one additional Ar atom incorporated in an amorphous Ru50Ta50 matrix, in one cell, at the highest saddle of the easiest endless path, with nearby atoms Ru 2.33, Ru 2.45, Ta 2.45, Ta 2.54, Ta 2.71, Ta 3.03 Å away
functional: r2SCAN meta-GGA
remark: a learned potential made the glass
AIM charge of Ar: -0.33 e
estimated partial volume per Ar atom: 24.6 Å^3
maximum host-atom displacement (Ru atom): 0.98 Å